DFT results

orthorhombic BaTiO3, V_Ti center by r2SCAN with HSE06 band edges (remark: By its imaginary polar vibration the perfect crystal would distort at 0 K, and these numbers are for the undistorted form) => number of unpaired electrons (q = +2) 0.00, number of unpaired electrons (q = +1) 1, number of unpaired electrons (q = 0) 0.00, number of unpaired electrons (q = -4) 0.00
double perovskite Ba2DySbO6, V_Sb center by r2SCAN with HSE06 band edges => number of unpaired electrons (q = -5) 0.00
orthorhombic Sb2Se3 (space group Pnma), C_Sb center, 4c site (0.36, 0.25, 0.96) by r2SCAN+rVV10 with HSE06 band edges => number of unpaired electrons (q = +1) 0.00, number of unpaired electrons (q = 0) 1, number of unpaired electrons (q = -1) 0.00
Cu2Ga2Te3S (space group C2), V_Te center, 2a position with (x, y, z) = (0, 0.73, 0) by r2SCAN+rVV10 with HSE06 band edges (remark: further charges may be stable) => number of unpaired electrons (q = +2) 0.00, number of unpaired electrons (q = 0) 0.00, number of unpaired electrons (q = -1) 1, number of unpaired electrons (q = -2) 0.00
Sc3InS6 (space group R3), S_In center by r2SCAN with HSE06 band edges => number of unpaired electrons (q = +1) 0.00, number of unpaired electrons (q = 0) 1, number of unpaired electrons (q = -1) 0.00
MoO3 (space group Pna21), interstitial O by r2SCAN with HSE06 band edges => number of unpaired electrons (q = +2) 0.00, number of unpaired electrons (q = +1) 1, number of unpaired electrons (q = 0) 0.00, number of unpaired electrons (q = -2) 0.00
icosahedral boron arsenide (B6As), V_B center, 18h site at (0.1, 0.9, 0.38) by r2SCAN with HSE06 band edges (remark: further charges may be stable) => number of unpaired electrons (q = +2) 1, number of unpaired electrons (q = +1) 0.00, number of unpaired electrons (q = 0) 1, number of unpaired electrons (q = -1) 0.00, number of unpaired electrons (q = -2) 1
Rb3Tl2I5 (space group C2/m), Ba_Rb center, Wyck. 4i, x/a = 0.2, y/b = 0, z/c = 0.8 by r2SCAN+rVV10 with HSE06 band edges (remark: further charges may be stable) => number of unpaired electrons (q = +1) 0.00, number of unpaired electrons (q = 0) 1
Sr2RhSbO6 (space group P21/c), F_O center, Wyckoff 4e, x = 0.19, y = 0.21, z = 0.46 by r2SCAN with HSE06 band edges (remark: further charges may be stable) => number of unpaired electrons (q = +1) 0.00, number of unpaired electrons (q = 0) 1
Ba2ZnSb2 (space group Ibam), Zn_Sb center by r2SCAN+rVV10 with HSE06 band edges => number of unpaired electrons (q = +2) 1, number of unpaired electrons (q = 0) 1, number of unpaired electrons (q = -1) 0.00
Mg2HgZnSe4 (space group I-42m), V_Hg center by r2SCAN+rVV10 with HSE06 band edges => number of unpaired electrons (q = +2) 0.00, number of unpaired electrons (q = -1) 1, number of unpaired electrons (q = -2) 0.00
K2SrP4O12 (space group I-4), O_i center by r2SCAN with HSE06 band edges => number of unpaired electrons (q = +1) 1, number of unpaired electrons (q = 0) 0.00, number of unpaired electrons (q = -1) 1, number of unpaired electrons (q = -2) 0.00